{"compound": "reaction Rh(Me-amd)(CO)2* → Rh(Me-amd)(CO)* + CO* on Al/Rh-terminated RhAl(110)", "system": "Me-amd: N,N'-dimethylacetamidinate", "method": "optB88-vdW//rev-vdW-DF2", "remark": "the same calculation in rev-vdW-DF2 missed its lab check", "forward barrier E_a,fwd, referenced to the adsorbed reactant [eV]": 0.56, "E_TS − E(gas-phase reactant) [eV]": -2.49}
{"compound": "non-crystalline Ga2O3", "system": "Ga atom (bonded to 6 O; to 5 O without the defect; 3.80 Å from the defect) at an O vacancy (charge 0; the missing O was bonded to 3 Ga; nearest metals Ga at 1.7 Å, Ga at 1.9 Å, Ga at 3.1 Å, Ga at 3.2 Å and Ga at 3.7 Å)", "method": "HSE06 on r²SCAN geometries", "remark": "such values missed their lab check; a learned potential made the glass; includes a lasting rearrangement of the glass", "⁷¹Ga QCC (C_Q) [MHz]": 13.6}
{"compound": "non-crystalline InGaZnO4", "system": "Ga atom (with a share of the trapped electrons; neighbours O at 1.88, 1.91 and 1.93 Å; nearest metal Ga at 2.70 Å; 3.1 Å from the defect) at interstitial H (charge -1; as a hydroxyl; nearest metals Zn at 2.6 Å, Zn at 2.7 Å, In at 2.7 Å, Ga at 3.1 Å and Ga at 3.3 Å)", "method": "r²SCAN", "remark": "not checked against measurements; a learned potential made the glass; metals trap two of the electrons, and in HSE06 such forms are almost never as stable as charge +1; includes a lasting rearrangement of the glass; without the cell's charged background, about 0.2 eV higher per unit of positive charge; with the core hole its sign may differ", "initial-state Ga 1s binding energy relative to the average for gallium in the defect-free film [eV]": -0.14, "initial-state ΔBE(Ga 1s) vs. the same atom without the defect [eV]": -0.15}
{"compound": "gaseous Ir(NH3)⁻", "system": "triplet, in loosely held pieces, anion of: ammineiridium", "method": "ωB97X-D3(BJ)", "Ir–N separation [Å]": 3.547}
{"compound": "polar orthorhombic (Pca21) ZrO2 with Ga on 3.12% of the cation sites, Sc on 3.12% of the cation sites and compensating vacancies on 1.56% of the O sites", "system": "stress-free, one quasi-random Zr30GaScO63 cell, lowest unconstrained path found for polarization reversal in 32 formula units", "method": "HSE06 on r²SCAN+rVV10 geometries", "remark": "not checked against measurements", "ferroelectric switching barrier [meV per formula unit]": 27.9}
{"compound": "gas-phase EI fragmentation CH3CF3 + e⁻ → [CH3CF2]⁺ + F + 2e⁻", "system": "parent molecule: 1,1,1-trifluoroethane", "method": "r²SCAN-D4//ωB97X-D3(BJ)", "thermochemical threshold E_th(0 K) [eV]": 13.07}
{"compound": "Ir_3/α-cristobalite SiO2(101) with 4.9 single Si–OH groups per nm²", "system": "unreacted on the surface", "method": "GGA-PBEsol", "remark": "the same calculation in r2SCAN+rVV10 missed its lab check; may include a change of the surface itself; rests on an intact structure that is metastable against reacting with the surface", "energy of the heaped or upright form less the flat-lying form [eV]": -0.19}
{"compound": "an interstitial N2 molecule in amorphous In-Ga-Zn oxide (In:Ga:Zn = 3:1:1)", "system": "Fermi level at the conduction band minimum, against N2 gas", "method": "HSE06 (relaxed in HSE06)", "remark": "a learned potential made the glass; not checked against measurements; without dispersion", "std. dev. of E_form over sites bordering voids at charge 0 [eV]": 0.44}
{"compound": "Cu", "space_group": "Fm-3m, #225", "system": "freestanding 0.62-nm-thick (111)-oriented thin film, 3 layers of atoms, upper face decorated with ordered oxygen adatoms (9 nm⁻²), J ∥ [10-1], T = 300 K", "method": "RPBE on rescaled r²SCAN geometries", "remark": "not checked against measurements; functionals differ widely on its moments", "conductance per unit width in the ballistic limit [G₀/nm]": 5.58, "Sharvin conductance per unit area [×10¹⁵ S/m²]": 0.680, "per-area ballistic conductance ratio (G/A)/(G/A)_bulk": 0.608, "fraction of bulk conductivity at the same constant scattering time": 0.305, "relative contribution of the majority spin channel to the total ballistic conductance [%]": 50, "fraction of the adsorbate-free film's ballistic conductance along the same lattice direction": 0.561}
{"compound": "β-Si3N4(0001) covered with NH2 (6.0 nm⁻²) and NH (6.0 nm⁻²)", "system": "band of the rock of CH3 bonded to C (the lower in wavenumber of 2 such; 2 modes per cell) at the reacting site after the step N-H* + Hf(MeCp)2Me(OMe) → N-Hf(MeCp)2(OMe)* + CH4, in-plane cell area of 1.5 nm²", "method": "r²SCAN+rVV10", "remark": "the product may have lower forms", "weight of the assigned motion in the band [%]": 65}
{"compound": "the gas-phase ligand exchange Ru(CH3)Cp(CO)2 + Si2H6 → RuHCp(CO)2 + CH3SiH2SiH3", "method": "ωB97M-V//ωB97X-D3(BJ)", "remark": "not checked against measurements", "298 K reaction enthalpy [kJ mol⁻¹]": -68.7, "ΔG_r at 1 bar and 100 °C [kJ mol⁻¹]": -76.1, "ΔG_r at 1 bar and 200 °C [kJ mol⁻¹]": -77.9, "ΔG_r at 1 bar and 300 °C [kJ mol⁻¹]": -79.7, "ΔG_r at 1 bar and 400 °C [kJ mol⁻¹]": -81.4}
{"compound": "reaction Rh(acac)* + H* → Rh* + Hacac* on Rh(211)", "system": "Hacac: acetylacetone (enol), acac: acetylacetonate", "method": "harmonic transition-state theory on RPBE//rev-vdW-DF2", "remark": "the saddle is only one stage's, and another may be higher; DFT didn't follow the whole path", "log10(k_f/s⁻¹) at 200 °C, per site at unit coverages": 2.3, "log10(k_f/s⁻¹) at 300 °C, per site at unit coverages": 4.2, "log10(k_f/s⁻¹) at 400 °C, per site at unit coverages": 5.5, "log10 of the reverse reaction rate per site in s⁻¹ at unit coverages and 300 °C": 6.8}
{"compound": "Cu2O(100) with 5.6 bridging OH per nm² (a model of copper's native oxide)", "system": "reaction O-H* + HfCp2Me2 → O-Hf(C5H5)2Me* + CH4 (HfCp2Me2 = bis(cyclopentadienyl)dimethylhafnium), 1.43 nm² cell", "method": "r²SCAN+rVV10", "length of the new Hf-O bond in the product [Å]": 1.97}
{"compound": "4-monolayer-thick MoSe2 film stacked AbA/BcB/CbC/BcB from bottom to top", "system": "registry given bottom first, anions in caps", "method": "rev-vdW-DF2 with spin-orbit coupling", "remark": "not checked against measurements", "change in average atomic-site electrostatic potential from layer 1 to layer 2 (numbered from the bottom up) [mV]": -43.0, "change in average atomic-site electrostatic potential from layer 2 to layer 3 (numbered from the bottom up) [mV]": -1.9, "change in average atomic-site electrostatic potential from layer 3 to layer 4 (numbered from the bottom up) [mV]": -9.5}
{"compound": "cation-terminated In0.5Ga0.5As(001)/Al2O3 heterostructure", "system": "Al atom (bonded to 5 O at 1.82 to 1.87 Å; 4.0 Å into the amorphous Al2O3 from the interface) in a stack", "method": "r²SCAN ΔSCF on HSE06 geometries", "remark": "atoms' shifts narrowly missed their lab check; one small model of the interface; the alloy is an ordered stand-in; the frozen core made Al's shifts 12% off in test molecules", "E_B − ⟨E_B⟩ for Al 2p (average taken inside the amorphous Al2O3) [eV]": -0.22}
{"compound": "B- and P-doped silica glass with B:P:Si = 3:2:14 (simulated as Si28B6P4O75)", "system": "reaction Si-O + NH3 → Si-NH2 + H-O of one molecule with one Si-O bond, one typical bond, r = 1.61 Å, θ(Si–O–Si) = 139°, nearest neighbors of attacked Si: 4 O, of leaving O: 2 Si", "method": "rev-vdW-DF2 on r²SCAN+rVV10 geometries", "remark": "the same calculation in r2SCAN+rVV10 missed its lab check on reaction energies; the glass is a bond-switching model; other bonds change too", "energy change on reaction, starting from the free gas and the gas-free glass (negative when favoured) [eV]": 0.62}
{"compound": "H/Ge(100)-(2×1) with H-Ge-Ge-H dimers", "system": "etch step (*Ge)GeF3 + HCl(g) → *GeH + GeClF3(g) (HCl breaking the last Ge-Ge back bond; once the site has reacted with 2 HF), simulation cell of 1.28 nm²", "method": "r²SCAN+rVV10", "ZPE correction to the reactant adsorption energy [eV]": 0.04}
{"compound": "B20 AlPt", "system": "r2SCAN-optimized geometry", "method": "GGA-PBEsol", "average Fermi velocity [×10⁵ m/s]": 5.96}
{"compound": "clean Si(001)-2×1", "system": "reaction GeH3C4H9(g) → GeH2C4H9* + H* (dissociative adsorption) at the two atoms of one dimer (bare Si and bare Si), 2.36 nm² cell", "method": "transition-state theory on HSE06-D3(BJ)//r²SCAN+rVV10", "remark": "r2SCAN+rVV10 missed its lab check on barriers", "log10(k/s⁻¹) from the adsorbed state at 400 °C": 9.9, "log10(k/s⁻¹) from the adsorbed state at 600 °C": 10.5, "log10(k/s⁻¹) from the adsorbed state at 800 °C": 10.8, "log10(k/s⁻¹) from the adsorbed state at 1000 °C": 11.0}
{"compound": "gas-phase reaction Sb(NEtMe)3 + NH3 → Sb(NH2)(NEtMe)2 + HNEtMe", "method": "PBE0-D3(BJ)", "remark": "not checked against measurements", "ΔH_298K for the reaction [kJ mol⁻¹]": 5.1, "reaction entropy ΔS_r (298 K, 1 bar) [J/(mol K)]": 38}
{"compound": "Os2Al3", "space_group": "I4/mmm", "system": "randomly placed Os atoms on Al sites, 6.0 per 100 lattice sites, or 10% of the Al sites, begun with parallel moments", "method": "GGA-PBEsol", "approximate Al share of the projected DOS at the Fermi level [%]": 3, "approximate Os share of the projected DOS at the Fermi level [%]": 97}
{"compound": "aqueous cleavage of the Si-N bond of Si(NH2)2-NH in the ring Si(NH2)2NH(SiH2NH) (a cluster model of silicon nitride) by HF with H3O⁺", "system": "3 extra explicit H2O, [preassociated etchant] = 1 M, associative alternative to the lowest-energy path found", "method": "LC-ωPBE-D3(BJ)/SMD//B3LYP-D4", "remark": "this method missed its lab check; ωB97M-V's Si-N barriers are far below those from measured etch rates", "Δ‡G at 25 °C (greatest increase from the reactants or any preceding local minimum) [kJ mol⁻¹]": 17.8}
{"compound": "amorphous gallium zinc oxide with an atomic Ga:Zn ratio of 1:1", "system": "Zn atom (neighbours O at 1.85, 1.95 and 1.96 Å; nearest metal Ga at 3.01 Å; 2.14 Å from the defect) at an O vacancy (charge +1; the missing O was bonded to 1 Ga and 2 Zn; nearest metals Ga at 1.7 Å, Zn at 2.0 Å, Zn at 2.1 Å, Zn at 2.9 Å and Zn at 3.8 Å)", "method": "r²SCAN", "remark": "a learned potential made the glass; this form is never the stable one in HSE06", "s-orbital spin population in the atom's PAW sphere [electrons]": 0.000, "p-orbital spin population in the atom's PAW sphere [electrons]": 0.010, "n_d↑ − n_d↓ in the atom's PAW sphere [electrons]": 0.015}
{"compound": "an isolated pair of neutral Ta and Os atoms", "system": "lowest electronic state found, spin-unrestricted", "method": "scalar-relativistic r²SCAN", "2M_S at R = 0.45 Å": 1, "2M_S at R = 0.5 Å": 1, "2M_S at R = 0.7 Å": 3, "2M_S at R = 0.8 Å": 3, "2M_S at R = 0.9 Å": 3, "2M_S at R = 1.2 Å": 1}
{"compound": "a-Al2O3 (7.2 OH/nm²)", "system": "N atom (bonded to 2 H and C, and to Al of the surface) of intact adsorbed BuNH2, surface coverage 0.90 nm⁻²", "method": "r²SCAN on r²SCAN+rVV10 geometries", "remark": "one small patch, and a learned potential made the glass; the surface is metastable, as it has a lower form", "Bader charge on N in the ground state [e]": -1.27, "Q_Bader of N (final state, incl. core-hole charge) [e]": -1.29, "adsorbate's uptake of Bader electrons in response to core ionisation (overstates the charge transfer)": 0.12}
{"compound": "bare (10-10) surface of GaN", "system": "etch step (*N)2(*NH)GaCl → the surface without it + GaCl(g) (GaCl leaving; once the site has reacted with 1 HCl), simulation cell of 0.99 nm²", "method": "r²SCAN+rVV10", "zero-point correction to the reaction energy (to the separated products) [eV]": -0.12}
{"compound": "polar orthorhombic (Pca21) ZrO2 with Y on 12.5% of the cation sites and compensating vacancies on 3.12% of the O sites", "system": "(111) film at 0% biaxial strain, one quasi-random Zr28Y4O62 cell, single domain, axis 1 the long one and 3 along the polarization as counted from fluorite", "method": "r²SCAN", "remark": "not checked against measurements; a more distorted form of the stress-free polar phase is lower", "piezoelectric charge constant d33,f of a clamped film, perpendicular to the film plane [pm/V]": -0.57}
{"compound": "a free-standing (111) film of 5 cation layers cut from monoclinic (P21/c) HfO2", "system": "with 4 × (O replaced by 2 F) on each face per 49 Å² cell", "method": "r²SCAN+rVV10", "remark": "not checked against measurements; the k-mesh can miss a band edge", "ionisation energy (mean of both faces) [eV]": 9.99, "electron affinity referenced to the mean vacuum level of the two surfaces [eV]": 5.30, "computed electronic band gap (counting any surface states) [eV]": 4.70}
{"compound": "*SiHI → *SiH + *I on t-MoSi2(112) (tetragonal phase, Si-terminated)", "method": "rev-vdW-DF2", "remark": "this method missed its lab check; the surface itself rearranges", "forward barrier E_a,fwd, referenced to the adsorbed reactant [eV]": 0.13}
{"compound": "amorphous mixed oxide of indium, gallium and zinc in the atomic proportions 10:1:1", "system": "In atom (bonded to 6 O; 3.30 Å from the defect) at interstitial H (charge +1; as a hydroxyl; nearest metals Ga at 2.4 Å, In at 2.6 Å, In at 2.9 Å, In at 3.1 Å and In at 3.3 Å)", "method": "r²SCAN", "remark": "not checked against measurements; a learned potential made the glass; includes a lasting rearrangement of the glass; without the cell's charged background, about 0.2 eV higher per unit of positive charge; with the core hole its sign may differ", "initial-state In 1s binding energy relative to the average for indium in the defect-free film [eV]": -0.21, "initial-state ΔBE(In 1s) vs. the same atom without the defect [eV]": -0.03}
{"compound": "gas-phase reaction AuCl(PF3) → AuCl + PF3", "method": "ωB97M(2)//PBE0-D3(BJ)", "remark": "this method missed its lab check", "bond strength as the dissociation enthalpy at T = 298 K [kJ mol⁻¹]": 225.2}
{"compound": "Ru", "space_group": "P6_3/mmc, #194", "system": "substitutional Se solute on the Ru site at the (0001) deformation fault (I2)", "method": "PBEsol on r²SCAN geometries", "remark": "not checked against measurements; the reference site may not be converged", "E_seg at the site nearest the fault plane, negative for binding [eV]": -0.691}